Calculated properties

Within r²SCAN, monoclinic Li₂BaSi₂O₆ (P2₁, monoclinic) is found to have a magnetic moment per atom of 0.00 μB per atom.
Within r2SCAN+U, LiVO2 (C2/m) is found to have a magnetic moment per atom of 0.00 μB per atom.
Within r²SCAN, cubic Rb₂LuIO₆ (Fm-3m, cubic) is found to have a magnetic moment per atom of 0.00 μB per atom.
hexagonal YMgTl (P-62m, hexagonal) was studied in r²SCAN, where its magnetic moment per atom equals 0.00 μB per atom.
rhombohedral zinc selenite (R-3, rhombohedral) was studied in r2SCAN+rVV10, where its magnetic moment per atom equals 0.00 μB per atom.
tetragonal La₂Rh₂Sn (P4/mbm, tetragonal) was studied in PBE, where its magnetic moment per atom equals 0.00 μB per atom.
Within r2SCAN+rVV10, tetragonal Tl₂Hg₃Te₄ (P4₂/nnm, tetragonal) is found to have a magnetic moment per atom of 0.00 μB per atom.
Within r²SCAN, tetragonal KZrF₅ (I-4m2, tetragonal) is found to have a magnetic moment per atom of 0.00 μB per atom.
Within r²SCAN, half-Heusler ScPdSb is found to have a magnetic moment per atom of 0.00 μB per atom.
Within r²SCAN, Cu2Pd3F10 (P21/c) is found to have a magnetic moment per atom of 0.00 μB per atom.
Within r2SCAN+U, MnReCl6 (P-31m) is found to have a magnetic moment per atom of 0.00 μB per atom.
trigonal ScCrS₂ (P-3m1, trigonal) was studied in r²SCAN, where its magnetic moment per atom equals 0.00 μB per atom.
tetragonal ScTiRh₂ (I4/mmm, tetragonal) was studied in r²SCAN, where its magnetic moment per atom equals 0.00 μB per atom.
Within r²SCAN, Li2MgTa2O7 (P-1) is found to have a magnetic moment per atom of 0.00 μB per atom.
Within PBE, cubic silicon(IV) fluoride (I-43m, cubic) is found to have a magnetic moment per atom of 0.00 μB per atom.
Within r²SCAN, orthorhombic FeGeP (Pmn2₁, orthorhombic) is found to have a magnetic moment per atom of 0.00 μB per atom.
Within r²SCAN, Li4Mg12ZrAl12 (I-43m) is found to have a magnetic moment per atom of 0.00 μB per atom.
Within r²SCAN, orthorhombic La₃Pt₂Sn₃ (Cmcm, orthorhombic) is found to have a magnetic moment per atom of 0.00 μB per atom.
Within r2SCAN+rVV10, trigonal ThCCl (P-3m1, trigonal) is found to have a magnetic moment per atom of 0.00 μB per atom.
Within r2SCAN+U, tetragonal Tl₂FePdF₆ (P4/mmm, tetragonal) is found to have a magnetic moment per atom of 0.00 μB per atom.
Rb4MnF6 (P4/mmm) was studied in r2SCAN+U, where its magnetic moment per atom equals 0.00 μB per atom.
Within HSE06, trigonal BaSr₂Al₂HfO₈ (P-3, trigonal) is found to have a magnetic moment per atom of 0.00 μB per atom.
Within PBE, cubic LuPt₂ (Fd-3m, cubic) is found to have a magnetic moment per atom of 0.00 μB per atom.
hexagonal BaAgPb (P6₃/mmc, hexagonal) was studied in r²SCAN, where its magnetic moment per atom equals 0.21 μB per atom.
Within r2SCAN+rVV10, monoclinic LiScBr₄ (P2/c, monoclinic) is found to have a magnetic moment per atom of 0.00 μB per atom.
Within r²SCAN, β-Pb3(PO4)2 (R-3m) is found to have a magnetic moment per atom of 0.00 μB per atom.
Within PBE, NiRuGa2 (Fm-3m) is found to have a magnetic moment per atom of 0.00 μB per atom.
tetragonal Mn₃Rh₄Ge (I4/mmm, tetragonal) was studied in r²SCAN, where its magnetic moment per atom equals 1.68 μB per atom.
tetragonal neodymium oxytelluride (I4/mmm, tetragonal) was studied in PBE (remark: 4f moments left out), where its magnetic moment per atom equals 0.00 μB per atom.
chalcopyrite CuAlSe2 (I-42d) was studied in HSEsol, where its magnetic moment per atom equals 0.00 μB per atom.
tetragonal RbCuSe (P4/nmm, tetragonal) was studied in r²SCAN, where its magnetic moment per atom equals 0.00 μB per atom.
Within PBE, MnAg2Au2 (C2/m) is found to have a magnetic moment per atom of 0.83 μB per atom.